DFT results

cubic Bi3 Ga4 P1 (#215) (on the lattice of Ga4AsBi3) was studied in DFT (LDA), where its mean density of states in a window of roughly ±0.2 eV centred on EF equals 0.079 states/eV per atom.
CaTl2Bi2 (Cmcm) was studied in PET-MAD-S 1.6 (machine-learned potential) (remark: doubtful: it relaxed to a cell whose proportions differ from the given one's by over 8%), where its minimum optical phonon frequency ω_min at the Γ point (imaginary modes negative) equals 15.96 cm⁻¹.
Within DD-RSH-CAM, tetragonal Ge1 O4 Pb2 (#139) (on the lattice of Ca2GeO4) is found to have an energy at which optical absorption first reaches 10 per micrometre of 3.552 eV, a reflectance R at λ = 589 nm of 18.75 %, a RI at 589 nm of 2.528, an extinction coefficient k at 589 nm of 0.000, a RI at 193 nm of 2.758 and an extinction coefficient k at 193 nm of 0.942.
Within DFT-r2SCAN, MgAg2GeS4 (I-42m) is found to have a theoretical band gap Eg of 1.29 eV.
orthorhombic As2 W1 (#36) was studied in PET-MAD-S 1.6 (machine-learned potential), where its atomic volume equals 17.2 Å³/atom.
MgCd2Hg2Se5 (I-4m2) was studied in WC (remark: doubtful: it includes the strain energy of another functional's geometry), where its formation energy from the elements equals -0.59 eV/atom.
Within PET-OMat-S (machine-learned potential), SnGe4Si7 (Cm) is found to have a VRH shear modulus G of 49.45 GPa, a Young's modulus (Voigt–Reuss–Hill average) of 120.6 GPa, a ν (Hill average) of 0.219, a Vickers hardness predicted by an empirical model of 7.468 GPa, an isotropic aggregate VP of 6.087 km s⁻¹ and a polycrystalline transverse sound velocity of 3.650 km s⁻¹.
orthorhombic Al6 Mo1 W2 (#21) was studied in DFT-PBEsol, where its atomic volume equals 15.1 Å³/atom.
As measured, Co1 Pd3 (phase not stated) has an ordered moment of 1.92 μB (for Co, neutron diffraction). Within r2SCAN-L, hexagonal Co1 Pd3 (#194) is found to have a mean density of states in a window of roughly ±0.2 eV centred on EF of 1.151 states/eV per atom, a degree of spin polarisation around EF of -73.01 % and a maximum site-projected spin moment of 2.164 μ_B.
Within Stillinger-Weber (force field), rhombohedral Hg7 S2 Se2 Te3 (#160) is found to have a bulk modulus B of 49 GPa.
trigonal Hg1 S3 Se1 Zn3 (#156) was studied in Stillinger-Weber (force field), where its atomic volume equals 21.7 Å³/atom.
Within rMS-RPBEl, trigonal Hf3 Se3 Sn1 Te5 (#156) (at 3 GPa) is found to have a mean density of states in a window of roughly ±0.4 eV centred on EF of 0.247 states/eV per atom.